Q: What does LAK on r2SCAN geometries give for an O atom (bonded to 2 Ga and 1 Zn; 3.10 Å from the defect) at interstitial H (charge -1; as H on metal; nearest metals Ga at 1.6 Å, Zn at 2.2 Å, Zn at 2.8 Å, Ga at 2.9 Å and Ga at 3.0 Å) in amorphous oxide of Ga and Zn in the atomic ratio 5:1 (remark: such values missed their lab check; a learned potential made the glass; usually not the lowest form at this charge)?
A: The ¹⁷O quadrupolar coupling constant C_Q is 5.46 MHz.

Q: What does LAK on r2SCAN geometries give for an O atom (bonded to 2 In and 2 Zn; 2.80 Å from the defect) at an O vacancy holding one H (charge +1; as H on metal; the missing O was bonded to 3 In and 1 Zn; nearest metals In at 2.2 Å, In at 2.5 Å, Zn at 2.5 Å, In at 2.5 Å and In at 3.0 Å) in amorphous In-Ga-Zn oxide (In:Ga:Zn = 1:3:6) (remark: such values missed their lab check; a learned potential made the glass)?
A: The ¹⁷O quadrupolar coupling constant C_Q is 2.70 MHz.

Q: What does r²SCAN give for an O atom (bonded to 4 In; 2.64 Å from the defect) at an O vacancy holding one H (charge +1; as H on metal; the missing O was bonded to 3 In and 1 Zn; nearest metals Zn at 2.0 Å, In at 2.1 Å, In at 2.2 Å, In at 2.8 Å and In at 3.5 Å) in amorphous oxide of In and Zn in the atomic ratio 2:1 (remark: such values missed their lab check; a learned potential made the glass; the sign means little, as η is near 1)?
A: The ¹⁷O quadrupolar coupling constant C_Q is -2.33 MHz and the asymmetry parameter of the nuclear quadrupole interaction is 0.97.

Task: estimate the HSE06 on r2SCAN geometries result for an O atom (bonded to 3 In and 1 Ga at 1.94 to 2.29 Å) in amorphous oxide of In and Ga in the atomic ratio 3:1 (quenched, defect-free, sample ID 6) (remark: such values missed their lab check; a learned potential made the glass).
Answer: ¹⁷O quadrupolar coupling constant C_Q -1.72 MHz

Task: estimate the r²SCAN result for an O atom (neighbours Zn at 1.91 Å (which has 4 O), Ga at 1.91 Å (4 O), Zn at 1.96 Å (4 O), In at 2.26 Å (6 O); 2.78 Å from the defect) at an O vacancy (charge 0; the missing O was bonded to 2 In and 1 Zn; nearest metals In at 2.0 Å, Zn at 2.3 Å, In at 2.6 Å, Zn at 2.6 Å and In at 3.0 Å) in amorphous In-Ga-Zn oxide (In:Ga:Zn = 2:1:3) (remark: such values missed their lab check; a learned potential made the glass; it may ionize in a larger cell).
Answer: ¹⁷O quadrupolar coupling constant C_Q -2.21 MHz and asymmetry parameter of the nuclear quadrupole interaction 0.60

Task: estimate the r²SCAN result for an O atom (bonded to 2 Ga and 1 Zn; 3.55 Å from the defect) at interstitial H (charge +1; as a hydroxyl; nearest metals Ga at 2.4 Å, Zn at 2.6 Å, Ga at 2.7 Å, Ga at 2.9 Å and Zn at 3.0 Å) in amorphous In-Ga-Zn-O (In:Ga:Zn = 1:3:2) (remark: such values missed their lab check; a learned potential made the glass).
Answer: ¹⁷O quadrupolar coupling constant C_Q 5.65 MHz and asymmetry parameter of the nuclear quadrupole interaction 0.33

Task: estimate the r²SCAN result for an O atom (bonded to 1 In and 2 Ga; 2.61 Å from the defect) at an O vacancy with one H 2.6 Å away (charge -1; as H on metal; the missing O was bonded to 1 In and 2 Ga; the metals nearest to the vacant site are Ga at 1.4 Å, In at 1.9 Å, Ga at 2.1 Å, Zn at 3.1 Å and Ga at 3.4 Å) in amorphous In-Ga-Zn-O (In:Ga:Zn = 1:4:1) (remark: such values missed their lab check; a learned potential made the glass; metals trap two of the electrons, and in HSE06 such forms are almost never as stable as charge +1).
Answer: ¹⁷O quadrupolar coupling constant C_Q 6.23 MHz and asymmetry parameter of the nuclear quadrupole interaction 0.56

Q: What does HSE06 on r2SCAN geometries give for an O atom (bonded to 3 Ga and 1 Zn at 1.88 to 2.12 Å) in amorphous oxide of Ga and Zn in the atomic ratio 1:2 (quenched, defect-free, sample ID 4) (remark: such values missed their lab check; a learned potential made the glass)?
A: The ¹⁷O quadrupolar coupling constant C_Q is 2.98 MHz.

Task: estimate the r²SCAN result for an O atom (bonded to 2 Ga and 2 Zn at 1.91 to 2.05 Å) in amorphous In-Ga-Zn-O (In:Ga:Zn = 1:1:2) (quenched, defect-free, sample ID 7) (remark: such values missed their lab check; a learned potential made the glass).
Answer: ¹⁷O quadrupolar coupling constant C_Q -1.12 MHz and asymmetry parameter of the nuclear quadrupole interaction 0.88

Q: What does HSE06 on r2SCAN geometries give for an O atom (bonded to 3 In and 1 Ga; 2.80 Å from the defect) at an O vacancy (charge 0; the missing O was bonded to 2 In and 2 Ga; nearest metals Ga at 1.3 Å, In at 1.9 Å, In at 2.2 Å, Ga at 2.6 Å and Ga at 3.6 Å) in amorphous oxide of In and Ga in the atomic ratio 1:1 (remark: such values missed their lab check; a learned potential made the glass; the sign means little, as η is near 1)?
A: The ¹⁷O quadrupolar coupling constant C_Q is 2.00 MHz.

Task: estimate the r²SCAN result for an O atom (bonded to 1 Ga and 2 Zn; to 1 Ga and 3 Zn without the defect; 3.33 Å from the defect) at interstitial H (charge -1; as a hydroxyl; nearest metals Zn at 2.5 Å, Ga at 2.6 Å, Ga at 2.6 Å, Zn at 2.7 Å and Zn at 2.9 Å) in amorphous oxide of Ga and Zn in the atomic ratio 1:1 (remark: such values missed their lab check; a learned potential made the glass; metals trap two of the electrons).
Answer: ¹⁷O quadrupolar coupling constant C_Q 4.55 MHz and asymmetry parameter of the nuclear quadrupole interaction 0.13

Q: What does HSE06 on r2SCAN geometries give for an O atom (neighbours Ga at 1.87 Å (which has 4 O), Zn at 2.06 Å (5 O), In at 2.15 Å (4 O), Zn at 2.34 Å (3 O); 2.36 Å from the defect) at an O vacancy with one H 2.9 Å away (charge -1; as H on metal; the missing O was bonded to 2 In and 2 Ga; the metals nearest to the vacant site are Zn at 0.9 Å, In at 2.2 Å, In at 2.4 Å, Ga at 2.6 Å and Zn at 3.4 Å) in amorphous In-Ga-Zn-O (In:Ga:Zn = 2:3:1) (remark: such values missed their lab check; a learned potential made the glass; metals trap two of the electrons, and in HSE06 such forms are almost never as stable as charge +1)?
A: The ¹⁷O quadrupolar coupling constant C_Q is 3.92 MHz and the asymmetry parameter of the nuclear quadrupole interaction is 0.55.

Task: estimate the r²SCAN result for an O atom (bonded to 1 In and 3 Zn; 2.92 Å from the defect) at two interstitial H from a split H2 (charge 0; as one H on metal and a hydroxyl; the metals nearest to either H are Zn at 1.6 Å, Zn at 2.3 Å, Zn at 2.4 Å, Zn at 2.4 Å and Zn at 2.6 Å) in amorphous In-Zn oxide (In:Zn = 1:3) (remark: such values missed their lab check; a learned potential made the glass).
Answer: ¹⁷O quadrupolar coupling constant C_Q 1.67 MHz and asymmetry parameter of the nuclear quadrupole interaction 0.53

Task: estimate the r²SCAN result for an O atom (bonded to 4 In; 3.72 Å from the defect) at interstitial H (charge -1; as H on metal; nearest metals In at 1.8 Å, In at 2.0 Å, Zn at 2.5 Å, Zn at 2.7 Å and In at 2.9 Å) in amorphous In-Ga-Zn-O (In:Ga:Zn = 5:1:3) (remark: such values missed their lab check; a learned potential made the glass; usually not the lowest form at this charge).
Answer: ¹⁷O quadrupolar coupling constant C_Q -2.67 MHz and asymmetry parameter of the nuclear quadrupole interaction 0.73

Task: estimate the r²SCAN result for an O atom (bonded to 3 In and 2 Zn at 2.18 to 2.34 Å) in amorphous In-Ga-Zn-O (In:Ga:Zn = 4:1:1) (quenched, defect-free, sample ID 6) (remark: such values missed their lab check; a learned potential made the glass; the sign means little, as η is near 1).
Answer: ¹⁷O quadrupolar coupling constant C_Q -2.26 MHz and asymmetry parameter of the nuclear quadrupole interaction 0.91

Q: What does HSE06 on r2SCAN geometries give for an O atom (bonded to 3 In and 1 Ga; 3.21 Å from the defect) at an O vacancy holding one H (charge +1; as H on metal; the missing O was bonded to 2 In and 2 Ga; nearest metals Ga at 2.0 Å, In at 2.0 Å, In at 2.2 Å, Ga at 2.5 Å and Ga at 3.7 Å) in amorphous oxide of In and Ga in the atomic ratio 2:1 (remark: such values missed their lab check; a learned potential made the glass)?
A: The ¹⁷O quadrupolar coupling constant C_Q is 2.05 MHz.

Task: estimate the HSE06 on r2SCAN geometries result for an O atom (bonded to 1 In and 2 Ga; 3.28 Å from the defect) at an O vacancy (charge 0; the missing O was bonded to 3 Ga; nearest metals Ga at 1.7 Å, Ga at 2.2 Å, Ga at 2.2 Å, Ga at 3.4 Å and Ga at 3.5 Å) in amorphous In-Ga oxide (In:Ga = 1:5) (remark: such values missed their lab check; a learned potential made the glass; includes a lasting rearrangement of the glass).
Answer: ¹⁷O quadrupolar coupling constant C_Q 5.05 MHz

Q: What does r²SCAN give for an O atom (bonded to 4 In; 3.26 Å from the defect) at an O vacancy with one H 2.9 Å away (charge -1; as H on metal; the missing O was bonded to 2 In, 1 Ga and 1 Zn; the metals nearest to the vacant site are Ga at 1.4 Å, In at 2.0 Å, In at 2.2 Å, Zn at 2.4 Å and Ga at 3.2 Å) in amorphous In-Ga-Zn-O (In:Ga:Zn = 3:1:1) (remark: such values missed their lab check; a learned potential made the glass; the structure isn't a minimum in HSE06; it may ionize in a larger cell; metals trap two of the electrons, and in HSE06 such forms are almost never as stable as charge +1)?
A: The ¹⁷O quadrupolar coupling constant C_Q is 3.95 MHz and the asymmetry parameter of the nuclear quadrupole interaction is 0.24.

Task: estimate the r²SCAN result for an O atom (bonded to 3 Ga; 3.26 Å from the defect) at interstitial H (charge -1; as a hydroxyl; nearest metals Ga at 2.4 Å, Ga at 2.5 Å, Ga at 2.8 Å, Ga at 3.0 Å and Ga at 3.0 Å) in amorphous Ga2O3 (remark: such values missed their lab check; a learned potential made the glass; metals trap two of the electrons; includes a lasting rearrangement of the glass).
Answer: ¹⁷O quadrupolar coupling constant C_Q 4.98 MHz and asymmetry parameter of the nuclear quadrupole interaction 0.79

Task: estimate the r²SCAN result for an O atom (bonded to 1 In and 3 Zn; 3.47 Å from the defect) at an O vacancy (charge 0; the missing O was bonded to 1 In, 1 Ga and 1 Zn; nearest metals Ga at 1.7 Å, Zn at 1.8 Å, Zn at 2.6 Å, In at 2.9 Å and Ga at 3.7 Å) in amorphous In-Ga-Zn-O (In:Ga:Zn = 2:1:2) (remark: such values missed their lab check; a learned potential made the glass).
Answer: ¹⁷O quadrupolar coupling constant C_Q -2.22 MHz and asymmetry parameter of the nuclear quadrupole interaction 0.36

Task: estimate the r²SCAN result for an O atom (bonded to 2 In and 2 Zn; 3.41 Å from the defect) at an O vacancy (charge 0; the missing O was bonded to 2 Ga and 1 Zn; nearest metals Zn at 1.6 Å, Ga at 1.7 Å, Ga at 2.3 Å, Ga at 2.8 Å and Zn at 3.7 Å) in amorphous In-Ga-Zn-O (In:Ga:Zn = 1:2:1) (remark: such values missed their lab check; a learned potential made the glass).
Answer: ¹⁷O quadrupolar coupling constant C_Q 2.89 MHz and asymmetry parameter of the nuclear quadrupole interaction 0.28

Task: estimate the LAK on r2SCAN geometries result for an O atom (bonded to 3 Ga; 3.14 Å from the defect) at interstitial H (charge +1; as a hydroxyl; nearest metals Ga at 2.5 Å, In at 2.6 Å, Ga at 2.7 Å, Ga at 2.8 Å and In at 3.2 Å) in amorphous oxide of In and Ga in the atomic ratio 1:2 (remark: such values missed their lab check; a learned potential made the glass).
Answer: ¹⁷O quadrupolar coupling constant C_Q 5.07 MHz

Task: estimate the LAK on r2SCAN geometries result for an O atom (neighbours Ga at 1.81 Å (which has 3 O), Ga at 1.84 Å (4 O), Zn at 1.98 Å (4 O); 2.88 Å from the defect) at an O vacancy holding one H (charge -1; as H on metal; the missing O was bonded to 2 In and 1 Ga; nearest metals In at 1.8 Å, In at 1.8 Å, Ga at 2.1 Å, In at 3.1 Å and Ga at 3.2 Å) in amorphous In-Ga-Zn-O (In:Ga:Zn = 4:2:3) (remark: such values missed their lab check; a learned potential made the glass; it may ionize in a larger cell; metals trap two of the electrons, and in HSE06 such forms are almost never as stable as charge +1).
Answer: ¹⁷O quadrupolar coupling constant C_Q 4.59 MHz and asymmetry parameter of the nuclear quadrupole interaction 0.75

Q: What does HSE06 on r2SCAN geometries give for an O atom (bonded to 1 Ga and 3 Zn; 2.97 Å from the defect) at interstitial H (charge -1; as a hydroxyl; nearest metals Zn at 2.5 Å, In at 2.6 Å, Zn at 2.9 Å, In at 2.9 Å and Zn at 3.4 Å) in amorphous In-Ga-Zn-O (In:Ga:Zn = 1:1:4) (remark: such values missed their lab check; a learned potential made the glass; metals trap two of the electrons, and in HSE06 such forms are almost never as stable as charge +1; includes a lasting rearrangement of the glass)?
A: The ¹⁷O quadrupolar coupling constant C_Q is 3.02 MHz.